Computed values

silane [I-43m] was studied in LDA, where its lowest photon energy hν with α ≥ 10 μm⁻¹ equals 5.724 eV, its optical reflectance for 589 nm light equals 10.23 %, its optical constant n at 589 nm equals 1.940, its extinction coefficient k at 589 nm equals 0.000, its optical constant n at 193 nm equals 2.409 and its extinction coefficient k at 193 nm equals 1.987. Within r²SCAN, Sc4Ni6SnGe3 [Pm] (at 3 GPa) is found to have a N(E) within ~0.4 eV of EF of 0.619 states/eV per atom. Al2Ga3N3As2 [C2] (biaxially strained by +1.5% in the (001) plane) was studied in HSE12, where its calculated Eg^dir equals 2.280 eV. Mg5ZnSe3Te3 [P3m1] (biaxially strained by +1.5% in the (11-20) plane) was studied in BLYP, where its average volume per atom equals 32.0 A^3/atom. Within HSE06, Mn2CoGe [P4/mmm] (remark: doubtful: it relaxed to a cell whose proportions differ from the given one's by over 8%) is found to have a N(E) within ~0.2 eV of EF of 0.285 states/eV per atom, a spin polarization ratio near the Fermi energy of -10.47 % and a maximum spin magnetic moment on a single atom of 4.236 μ_B. Mg2Cu [Fm-3m] was studied in r²SCAN, where its N(E) within ~0.2 eV of EF equals 0.448 states/eV per atom, its average vF equals 9.895 10⁵ m/s and its structural energy difference relative to the P-3m1 form equals -19.30 meV atom⁻¹. Ca4Cd2As2BiSb [Cm] was studied in r²SCAN, where its average volume per atom equals 28.4 A^3/atom. Within PBEsol, NaSeO4 [P-1] is found to have an enthalpy of formation of -0.97 eV per atom. Ti2GaC [R3m] was studied in r²SCAN, where its N(E) within ~0.2 eV of EF equals 0.293 states/eV per atom, its average vF equals 4.810 10⁵ m/s, its Hill shear modulus equals 112.7 GPa, its polycrystalline Young's modulus (Hill) equals 269.6 GPa, its elastic tensor component C11 equals 321.8 GPa and its elastic tensor component C12 equals 73.87 GPa. Co3RuNi4Si4 [Cm] was studied in r2SCAN+rVV10 (remark: doubtful: the cells may be in different spin or electronic states, so their differences needn't come from the stated change), where its N(E) within ~0.4 eV of EF equals 0.461 states/eV per atom. Within r²SCAN, La2Ni4ZnGa3 [P-4m2] (uniaxial strain ∥ [110]: +1.2%) is found to have a cell length a of 4.225 Å, a c lattice constant of 9.675 Å, a mass per unit volume of 7.570 g/cm^3, a mean nearest-neighbour distance of 2.573 Å, a distance from zinc to the closest atom in its first coordination shell of 2.458 Å and a maximum distance from Zn to its first-shell neighbors of 2.458 Å. PdNi3B2 [Fmm2] (uniaxial strain ∥ [100]: -2%) was studied in r²SCAN, where its cell length a equals 4.303 Å, its b equals 7.239 Å, its c lattice constant equals 7.182 Å, its mass per unit volume equals 9.029 g/cm^3, its mean nearest-neighbour distance equals 2.143 Å and its distance from nickel to the closest atom in its first coordination shell equals 2.122 Å. Cr2Pt3Cu [P4/mmm] was studied in OFR2 (remark: doubtful: it includes the strain energy of another functional's geometry), where its enthalpy of formation equals -0.17 eV per atom. MgZn3Se4 [C2/m] was studied in PET-MAD-S 1.6 (machine-learned potential), where its average volume per atom equals 19.5 A^3/atom. Within r²SCAN, Ca2BiSbO6 [R-3] is found to have an enthalpy of formation of -2.27 eV per atom. LiCu2F6 [P321] was studied in LAK, where its calculated band gap equals 0.00 eV.